Simulation summary

Calculations on solute Li atoms in cubic RuTi [No. 221] (rich limits from the elemental reference phases or the onset of spontaneous vacancy formation, neglecting secondary compound phases) with r2SCAN (remark: this method missed its lab check; may not be converged with the cell's size; this route is in doubt) yield an activation energy for Ti-vacancy-mediated diffusion at equilibrium under Ru-rich conditions, referenced to the most stable site of 5.19 eV and a Q (V_Ti mechanism, equilibrium, Ti-rich, from the most stable site) of 8.22 eV.
With r2SCAN, we obtain for the recoil ejection of MgF from the surface of MgO(100) after 0.7 per nm² O-to-2 F replacements on the bare surface (MgF (bridging ligands included) kicked normal to and out of the surface, 4 Mg-O, 1 Mg-F and 1 F-Mg bonds to the surface, Mg lying 1.41 Å below the top atom, 1.41 nm² lateral cell, 0 K) (remark: not checked against measurements) an E_removal (neutral MgF to infinite separation, unrelaxed) of 9.16 eV.
With r2SCAN+rVV10, we obtain for the band of the S-H stretch of hydrogen-bonded SH2 bonded to Zn (the higher in wavenumber of 2 such; one mode per cell) at the reacting site before the step S-H* + HfCl4 → S-HfCl3* + HCl on zincblende ZnS(110) surface with one H₂S adsorbed per surface Zn atom and 1/3 of the molecules dissociated to SH + H (in-plane cell area of 1.2 nm²) a wave number (harmonic) of 2259 1/cm and a harmonic frequency ω of the deuterated analog (D for H) of 1624 1/cm.
With r2SCAN molecular dynamics, we obtain for one impact of a neutral 35 eV Ar atom on rearranged amorphous Si₃N₄ with NH₂ and NH groups (normal incidence, impact parameters 1.12 Å to N (4.2 Å deep) and 0.41 Å to Si (5.2 Å deep), slab at 0 K, depth measured from the topmost host atom, positive inward) (remark: one trajectory, not a mean; a learned potential made the glass) a kinetic energy of the substrate at t = 1 fs of 0.00 eV, a kinetic energy of the substrate at t = 6 fs of 0.00 eV, a kinetic energy of the substrate at t = 11 fs of 0.01 eV, a kinetic energy of the substrate at t = 16 fs of 0.04 eV, a kinetic energy of the substrate at t = 21.1 fs of 0.09 eV and a kinetic energy of the substrate at t = 26.2 fs of 0.13 eV.
With HSE06 + one-dimensional multiphonon theory, we obtain for Re_Al in wurtzite aluminum nitride [No. 186] (total magnetization (μB): 0 for q = 0, 1 for q = -1, metastable minimum for q = -1) (remark: from an extrapolated curve; such values missed their lab check badly, and real capture can be far faster) an electron capture cross section by direct multiphonon emission at room temperature for the defect in charge state 0 of 9.5e-16 cm², an electron capture cross section by direct multiphonon emission at 150 K for the defect in charge state 0 of 1.2e-15 cm², an electron capture cross section by direct multiphonon emission at 450 K for the defect in charge state 0 of 8.6e-16 cm², a nonradiative electron capture coefficient at room temperature, direct multiphonon emission, for a center initially in charge state 0 of 2e-08 cm³/s and an Eσ for electron capture near 300 K, initial charge state q = 0 of -0.01 eV.
With rev-vdW-DF2, we obtain for the splitting of surface-bound SiHCl₃ into adsorbed SiHCl₂ and one chlorine adatom on the silicon-terminated (112) face of tetragonal MoSi₂ precovered with 19.4 molybdenum atoms per square nanometer (in-plane cell area 1.24 nm²) (remark: this method missed its lab check on clean surfaces' barriers; no saddle was found on the path; further bonds break past the saddle) an apparent activation energy along the proposed path, relative to the reactant in the gas phase of -0.89 eV.
With rev-vdW-DF2, we obtain for the band of the symmetric Si-H stretch of SiH3 bonded to Ge (one mode per cell) at the reacting site after the step Si2H6(g) → SiH3* + SiH3* (at two bonded surface atoms (bare Si and bare Ge)) on otherwise H-saturated Si(110) surface (in-plane cell area of 1.3 nm²) (remark: not checked against measurements; the product may have lower forms) an IR band intensity per simulation cell (electric field along the surface normal) of 38 km/mol.
With r2SCAN ΔSCF, we obtain for the nearest metal to an H on metal at an O vacancy holding one H (charge +1) in a-InGaZnO (In:Ga:Zn = 1:1:2) (remark: not checked against measurements; a learned potential made the glass; without the cell's charged background, about 0.2 eV higher per unit of positive charge; some sites include a lasting rearrangement of the glass) an avg. ΔBE(Ga 2p) (9 Ga sites, vs. mean Ga BE of the defect-free film) of 0.31 eV, a lowest shift in Ga 2p core-electron binding energy (ΔCEBE) among 9 gallium sites, measured from the gallium mean in the defect-free film of 0.02 eV, a maximum ΔEB(Ga 2p) over 9 Ga-occupied sites, referenced to the mean for Ga in the defect-free film of 0.60 eV, an avg. ΔBE(Zn 2p) (12 Zn sites, vs. mean Zn BE of the defect-free film) of 0.32 eV, a lowest shift in Zn 2p core-electron binding energy (ΔCEBE) among 12 zinc sites, measured from the zinc mean in the defect-free film of -0.30 eV and a maximum ΔEB(Zn 2p) over 12 Zn-occupied sites, referenced to the mean for Zn in the defect-free film of 0.56 eV.
Calculations on the second intermediate in the aqueous cleavage of the Si-P bond of SiH2(OH)-PH2 (a cluster model of phosphorus-doped silicon) by OH⁻ with N(CH3)4⁺ (3 further explicit waters, etchant at 1 mol/L, its parts already together, associative path; at this point: with the bond broken and a new group on the center) with ωB97M-V/SMD//B3LYP-D4 yield a net atomic charge of the silicon centre from intrinsic atomic orbitals of 1.37 e and a leaving P atom charge (IAO) of -0.63 e.
With r2SCAN on HSE06 geometries, we obtain for Fe on Ga's site next to interstitial Li in wurtzite GaN [P63mc] (charge 0, spin 2, about Cs symmetry, nucleus: Ga with 4 N at 1.91 to 1.96 Å, 3.06 Å from the atom with the most spin, mean of 2 alike) (remark: the isotropic part lacks core polarization; in a test radical the isotropic part was over 25% off the all-electron value) a gallium-69 contact hyperfine constant of 10.5 MHz and a Ga-69 dipolar hyperfine constant A_dip (A∥ = A_iso + 2A_dip) of 0.76 MHz.
With r2SCAN, we obtain for interstitial B in MoN [Pnma] (another low site, B next to 3 N, 1.65 Å from the nearest ideal N site) a net Bader charge of boron of 1.57 e and a QTAIM atomic basin volume of B of 2.8 Å3.
Calculations on an Ag atom dissolved interstitially in amorphous Si₄O₅N₂ (charge state +1, ground-state site in each structural model, averaged over models) with r2SCAN (remark: a learned potential made the glass) yield a QB(Ag) of 0.67 e and a net spin moment of 0.0 μB.
Calculations on the reaction TiCp2* + H* → Ti(Cp)* + CpH* on Si-terminated TiSi(210) (axes b < c < a) with r2SCAN+rVV10//rev-vdW-DF2 (remark: the same calculation in rev-vdW-DF2 missed its lab check; the surface itself rearranges; the path may rise further; a lower minimum lies just before the saddle; only an estimate, as no saddle converged) yield an activation barrier with respect to the separately adsorbed reactants of 1.65 eV.
Calculations on Si-Ti co-doped m-HfO₂ (P21/c), 6.25 cat% Si and 6.25 cat% Ti (zero external stress, random alloy modelled by one Hf₂₈Si₂Ti₂O₆₄ SQS) with r2SCAN+rVV10 (remark: a more distorted form of the stress-free monoclinic phase is lower) yield a density ρ of 9.510 g/cm^3 and an effective polar phonon frequency of 333 1/cm.
With r2SCAN ΔSCF on r2SCAN+rVV10 geometries, we obtain for a Cl atom (in Cl5Si2; bonded to Si; one of 5 alike) of the adsorbed product of the step O-H* + Si2Cl6 → O-Si(SiCl3)Cl2* + HCl (SiCl3 = trichlorosilyl) on OH-terminated anatase TiO₂(001) (4.7 terminal OH nm⁻²) (adsorbate coverage of 0.78 per nm²) (remark: not checked against measurements; the real surface's full reconstruction is left out; the product may have lower forms) a chemical shift ΔEb of the chlorine 2p3/2 binding energy relative to chlorine bonded to silicon in Si₂Cl₆ vapour of -1.14 eV, a ΔBE_initial(Cl 2p3/2) vs. Cl bonded to Si in Si₂Cl₆(g) of -0.29 eV and a Cl 2p3/2 core-level shift minus its initial-state part, relative to Cl bonded to Si in gas-phase Si₂Cl₆ of -0.85 eV.
Calculations on As_Sb in stibnite (antimony sulfide) (at the 4c position, 5 × S at ⟨d⟩ = 2.70 Å) with DD-RSH-CAM (remark: this charge state isn't settled) yield an As–S nearest-neighbour bond length for charge +2 of 2.23 Å, an off-center displacement of As (charge state +2) of 0.41 Å, an As–S nearest-neighbour bond length for charge 0 of 2.24 Å, an off-center displacement of As (charge state 0) of 0.30 Å, an As–S nearest-neighbour bond length for charge -2 of 2.26 Å and an off-center displacement of As (charge state -2) of 0.81 Å.
With HISS, we obtain for F on O's site in amorphous InGaZnO4 of low density (5.53 g/cm³) (at an O site originally bonded to Ga at 1.85 Å, Zn at 1.87 Å, Zn at 1.97 Å) (remark: a learned potential made the glass; not checked against measurements; one site in one model; may include the glass's own relaxation) a Fermi level, counted upwards from the conduction band minimum, at which the ion takes two electrons and parts into a neutral O vacancy and a distant ion (charge +1) of 0.66 eV.
With optB88-vdW//rev-vdW-DF2, we obtain for the reaction HI* → H* + I* on Rh(111) precovered with 1.9 (EtCp) per nm² (in-plane cell area 1.57 nm²) (remark: not checked against measurements) an energy of reaction with all species adsorbed separately of -2.02 eV.
With r2SCAN, we obtain for an O atom (bonded to 3 In and 1 Zn; 2.70 Å from the defect) at an O vacancy with one H 2.8 Å away (charge -1; as H on metal; the missing O was bonded to 3 In; the metals nearest to the vacant site are In at 1.5 Å, In at 1.9 Å, In at 2.3 Å, In at 2.8 Å and In at 3.4 Å) in amorphous In-Zn mixed oxide with a molar In-to-Zn ratio of 5:1 (remark: not checked against measurements; a learned potential made the glass; metals trap two of the electrons, and in HSE06 such forms are almost never as stable as charge +1; without the cell's charged background, about 0.2 eV higher per unit of positive charge; with the core hole its sign may differ) an O 1s binding energy shift without final-state effects, relative to the O average in the defect-free film of 0.40 eV and an O 1s binding energy shift in the initial-state approximation, relative to the same atom without the defect of 0.09 eV.
Calculations on the aqueous-phase F⁻ + SiH₃-SiH₃ step cleaving the Si-Si bond (cluster representation of silicon) (etchant 1 mol dm⁻³, 1 additional explicit solvent water, associative mechanism) with ωB97M-V/C-PCM//B3LYP-D4 (remark: this method missed its lab check; no saddle was found, so a constrained structure stands in for it; in ωB97M-V/SMD it lies below a neighboring minimum, so is no barrier from that side; with so few waters the separated reactants lie too high, so the etchant seems too reactive) yield a ΔG_TS2 (Si-Si breaking, T = 25 °C, relative to the free reactants) of 36.4 kJ mol⁻¹.
Calculations on an O atom (bonded to 2 Ga and 1 Zn at 1.84 to 1.96 Å) in a-InGaZnO (In:Ga:Zn = 1:3:6) (melt-quench model no. 6, without defects) with r2SCAN (remark: such values missed their lab check; a learned potential made the glass) yield a ¹⁷O NMR quadrupolar coupling parameter C_Q of 5.35 MHz and a quadrupolar asymmetry of 0.74.
With r2SCAN+rVV10, we obtain for one Kr atom in amorphous Ta2O5 (at one cell's bottleneck, in a ring of 6 Ta and 6 O atoms, centred 1.27 Å from the nearest atom of the undisturbed glass, closest contact Kr to O 2.65 Å) (remark: a learned potential made the glass; bonds of the glass change) a length of the activated jump of 4.6 Å, a maximum displacement of any glass atom between the initial and final states of the hop of 1.3 Å, an ETS − E(shallower site) for that single hop at coarser settings of 0.02 eV and a barrier height of that single hop above the lower of its two minima, at coarser numerical settings of 3.05 eV.
Calculations on the reaction Si₂Cl₆* → 2 SiCl₃* on Si-terminated C54-TiSi₂(111) precovered with 3.7 CH₃CH(CH₃)O per nm² (in-plane cell area 1.36 nm²) with optB88-vdW//rev-vdW-DF2 (remark: the same calculation in rev-vdW-DF2 missed its lab check on clean surfaces' barriers; the barrier may be too high, as the path starts above the reactants' lowest state; the surface itself rearranges; the layer rearranges into a higher form than its reference, and a lower one may exist; only an estimate, as no saddle converged) yield an ETS relative to the gas-phase reactant of 1.00 eV.
With r2SCAN ΔSCF on r2SCAN+rVV10 geometries, we obtain for a C atom (in C9H21O3Ti; bonded to 3 H and C; one of 6 alike) of the adsorbed product of the step O-SiMe3* + Ti(OiPr)4 → O-Ti(OiPr)3* + SiMe3(OiPr) (earlier: SiMe3(NMe2) binds at O-H and loses NMe2 as HNMe2) on (101) face of alpha-cristobalite SiO₂ carrying 4.9 hydroxyls per square nanometre as single silanols (adsorbate coverage of 0.61 per nm²) (remark: its lab check passed, but had no case like this; the product may have lower forms) a C 1s BE (vs. E_vac of the adsorbate-free surface, one-point calibration to experiment) of 290.24 eV.
Calculations on one H2O molecule in amorphous phase of As₂Se₃ (bottleneck geometry for a single cell: centre to nearest atom of the empty glass 2.43 Å, shortest guest–glass separation H···Se 2.66 Å) with r2SCAN+rVV10 (remark: a learned potential made the glass; a lower path may be missing) yield a length of the activated jump of 3.1 Å, a maximum displacement of any glass atom between the initial and final states of the hop of 1.5 Å, an ETS − E(shallower site) for that single hop at coarser settings of 0.08 eV and a barrier height of that single hop above the lower of its two minima, at coarser numerical settings of 0.38 eV.
Calculations on isolated Ta_ad on Mo(110) (biaxial tension, ε = 1.5%) with PBEsol (remark: not checked against measurements) yield an adatom migration barrier for hopping in the most favorable direction of 0.558 eV.
Calculations on amorphous Si2N2O with 1.7 NH2, 3.4 OH and 3.4 NH per nm², after adsorbing 5.1 HF per nm² (1.18 nm² cell) with r2SCAN+rVV10 (remark: a rebuilt layer, which a real surface needn't reach; from a provisional projection; one patch of a glass that a learned potential made; the starting surface has a lower form) yield an arithmetic mean of the H-N ICOHP over added H atoms bonded to 1 N of -8.90 eV and a ⟨ICOBI⟩(H–N), added H, CN_N = 1 of 0.85.
Calculations on the ligand transfer F* + AlCl(CH3)2 → Cl* + AlF(CH3)2, which hands Cl to a top La atom (originally bonded to 9 F; already with 1 Cl in place of as many F) on (0001) facet of LaF₃ (surface area of 1.33 nm² per cell) with HSE06-D3(BJ)//r2SCAN+rVV10 (remark: not checked against measurements; other bonds change too; the ligand ends on another atom) yield an overall reaction energy, separated reactants to separated products of -0.43 eV.
With PBE0-D3(BJ)//ωB97X-D3(BJ), we obtain for the gas-phase ligand exchange ReF6 + SiCl4 → ReClF5 + SiCl3F (remark: not checked against measurements; strong spin-orbit coupling is left out) a ΔH‡ (298 K, doublet path, vs. separated reactants) of 122.3 kJ mol⁻¹.
Calculations on an O atom (bonded to 2 Si at 1.58 to 1.69 Å with an angle of 145°; 2.3 Å from the defect's centre; 0.9 Å into the amorphous SiO2 from the interface at the C face (000-1) of 4H-SiC) at interstitial H (charge -1; 0.2 Å into the amorphous SiO2 from the interface at the C face (000-1) of 4H-SiC) in a stack of nitrided SiO₂ layer on the basal faces of 4H-SiC with PBEsol ΔSCF on HSE06 geometries (remark: atoms' shifts narrowly missed their lab check; one small model of the interface; atoms move off their sites) yield an O 1s CLS vs. mean BE inside defect-free a-SiO₂ of -1.75 eV, an O 1s binding energy shift due to initial-state effects, relative to the line averaged over the interior of the amorphous SiO₂ before the defect is introduced of -1.18 eV and an O 1s CLS, screening part (ref. mean line inside defect-free a-SiO₂) of -0.57 eV.
With DD-PBE0 on HSE06 geometries, we obtain for the N_O-Cuᵢ complex in α-aluminum oxide [No. 167] (charge +1, spin 1/2, about C1 symmetry, nucleus: Cu with 1 N at 1.90 Å, 5 O at 1.96 to 2.05 Å and 2 Al at 2.22 to 2.25 Å, part of the defect and with the most spin) (remark: transition-metal guests' couplings missed their lab check; the orbital term is left out, and may be large) a ⁶³Cu anisotropic hyperfine constant b (A∥ = a + 2b) of 278 MHz.
Calculations on a short-circuited Ru(0001)/HfO₂(111)/Ru(0001) capacitor with a polar Pca2_1 film (8 cation planes thick, hcp Ru strained to fit the film, abrupt single-domain model, polarization counted from cubic fluorite, planes counted from the interface that the polarization points away from) with r2SCAN+rVV10 (remark: not checked against measurements) yield a Fermi-level density of states of cation layer 1 of 0.11 per eV per cation, a Fermi-level density of states of cation layer 2 of 0.0054 per eV per cation, a Fermi-level density of states of cation layer 3 of 0.00026 per eV per cation, a Fermi-level density of states of cation layer 4 of 1.9e-05 per eV per cation, a Fermi-level density of states of cation layer 5 of 1.5e-05 per eV per cation and a Fermi-level density of states of cation layer 6 of 0.00030 per eV per cation.